Calculated properties

manganese thiophosphate (space group P-31m) was studied in r²SCAN+rVV10, where its ab-plane effective electron mass equals 0.83 m₀ and its electron mass parallel to the c-axis equals 7.5 m₀.
K2RhAgH6 (space group P-3m1) was studied in r2SCAN, where its ab-plane effective electron mass equals 0.84 m₀ and its electron mass parallel to the c-axis equals 0.47 m₀.
K3ScPu2O9 (space group P-3m1) was studied in r2SCAN, where its ab-plane effective electron mass equals 7.6 m₀ and its electron mass parallel to the c-axis equals 22 m₀.
Within r²SCAN+rVV10, LiCdAsS4 (space group I-4) is found to have an ab-plane effective electron mass of 1.5 m₀ and an electron mass parallel to the c-axis of 1.0 m₀.
EuAsO2Cl (space group P21/m) was studied in r2SCAN, where its electron effective mass along the b axis equals 0.40 m₀, its effective mass of electrons at an angle of 14° to [10−1] equals 2.1 m₀ and its effective mass of electrons at an angle of 11° to [101] equals 11 m₀.
Within r²SCAN+U, Li3V5O10 (space group P-1) is found to have an effective mass of electrons at an angle of 13° to [1−11] of 3.5 m₀, an effective mass of electrons at an angle of 21° to [1−1−1] of 4.4 m₀ and an effective mass of electrons at an angle of 18° to [11−1] of 36 m₀.
NiCr2S4 (space group C2/m) was studied in r2SCAN, where its electron effective mass at 2° from the a axis equals 1.0 m₀, its electron effective mass along the b axis equals 1.8 m₀ and its electron effective mass in a direction tilted 2 degrees from the perpendicular to the ab plane equals 3.2 m₀.
barium selenite (space group Pnma) was studied in r2SCAN, where its electron mass parallel to the c-axis equals 1.7 m₀, its electron effective mass along the b axis equals 2.7 m₀ and its conduction-band effective mass along a equals 12 m₀.
CrBrCl (space group Cm) was studied in r²SCAN+U+rVV10, where its electron effective mass along the b axis equals 0.89 m₀ and its effective mass of electrons at an angle of 21° to [101] equals 1.9 m₀.
SrNF (space group C2/m) was studied in r2SCAN, where its conduction-band effective mass along a equals 0.40 m₀ and its electron effective mass along the b axis equals 1.2 m₀.
Within r²SCAN+U, Co3OF5 (space group P21) is found to have an electron effective mass perpendicular to the bc plane of 28 m₀ and an electron effective mass along the b axis of 40 m₀.
Within r²SCAN+rVV10, 2H-vanadium(IV) sulfide is found to have an ab-plane effective electron mass of 1.3 m₀ and an electron mass parallel to the c-axis of 29 m₀.
Within r²SCAN+U, MgNiGe2O6 (space group C2/c) is found to have a me* at 20° from the (100) plane normal of 0.37 m₀ and an electron effective mass perpendicular to that direction of 0.38 m₀.
Rb2NaZrOF5 (space group I4mm) was studied in r2SCAN, where its ab-plane effective electron mass equals 9.4 m₀ and its electron mass parallel to the c-axis equals 22 m₀.
Within r²SCAN+rVV10, C9H3DyO6 (space group P4322) is found to have an ab-plane effective electron mass of 19 m₀ and an electron mass parallel to the c-axis of 8.9 m₀.
Bi2OF4 (space group C2/c) was studied in r2SCAN, where its electron effective mass in a direction tilted 14 degrees from the perpendicular to the ab plane equals 0.62 m₀, its electron effective mass at 14° from the a axis equals 1.4 m₀ and its electron effective mass along the b axis equals 4.8 m₀.
RbTlZnF6 (space group P312) was studied in r2SCAN, where its ab-plane effective electron mass equals 0.78 m₀ and its electron mass parallel to the c-axis equals 1.2 m₀.
Within r²SCAN+rVV10, C8H8HoNO9 (space group P-1) is found to have an effective mass of electrons at an angle of 11° to [011] of 8.7 m₀ and an electron effective mass at 11° from the a axis of 22 m₀.
Within r²SCAN+rVV10, Tl2GdP2S7 (space group C2/m) is found to have an electron effective mass along the b axis of 0.75 m₀, an electron effective mass in a direction tilted 4 degrees from the perpendicular to the ab plane of 1.5 m₀ and an electron effective mass at 4° from the a axis of 4.6 m₀.
C14H18I2N2P2 (space group P21) was studied in r²SCAN+rVV10, where its electron effective mass along the b axis equals 3.2 m₀.
K3AgZr2Se6 (space group C2/m) was studied in r²SCAN+rVV10, where its electron effective mass at 9° from the a axis equals 0.78 m₀, its electron effective mass along the b axis equals 1.1 m₀ and its electron effective mass in a direction tilted 9 degrees from the perpendicular to the ab plane equals 2.4 m₀.
SiTe2 (space group I-42d) was studied in r²SCAN+rVV10, where its ab-plane effective electron mass equals 0.55 m₀ and its electron mass parallel to the c-axis equals 0.43 m₀.
C13HF9N2 (space group P-1) was studied in r²SCAN+rVV10, where its conduction-band effective mass along a equals 12 m₀.
Within r2SCAN, Li6CrF12 (space group R-3) is found to have an ab-plane effective electron mass of 39 m₀ and an electron mass parallel to the c-axis of 48 m₀.
Within r²SCAN+rVV10, Ba3AlP3 (space group Pnma) is found to have an electron effective mass along the b axis of 0.22 m₀, a conduction-band effective mass along a of 0.64 m₀ and an electron mass parallel to the c-axis of 0.84 m₀.
CICl2F3 (space group Cmce) was studied in r²SCAN+rVV10, where its electron effective mass along the b axis equals 2.1 m₀, its electron mass parallel to the c-axis equals 9.2 m₀ and its conduction-band effective mass along a equals 13 m₀.
Within r²SCAN+U, FrGdMo2O8 (space group P2/c) is found to have an electron effective mass along the b axis of 2.2 m₀, an electron mass parallel to the c-axis of 2.4 m₀ and an electron effective mass perpendicular to the bc plane of 36 m₀.
Pu2O2(CN2) (space group P-3m1) was studied in r2SCAN, where its ab-plane effective electron mass equals 8.2 m₀.
Within r²SCAN+rVV10, Rb2CuTaSe4 (space group Fddd) is found to have a conduction-band effective mass along a of 1.1 m₀, an electron effective mass along the b axis of 3.2 m₀ and an electron mass parallel to the c-axis of 16 m₀.
Within r2SCAN, BaSrF4 (space group I41/amd) is found to have an ab-plane effective electron mass of 0.53 m₀ and an electron mass parallel to the c-axis of 0.52 m₀.
C20H13N3S (space group P-1) was studied in r²SCAN+rVV10, where its effective mass of electrons at an angle of 19° to [11−1] equals 1.2 m₀, its effective mass of electrons at an angle of 7° to [1−11] equals 4.3 m₀ and its effective mass of electrons at an angle of 11° to [1−1−1] equals 8.5 m₀.
Within r2SCAN, Y4Ti3GeO14 (space group R-3m) is found to have an ab-plane effective electron mass of 2.4 m₀ and an electron mass parallel to the c-axis of 1.9 m₀.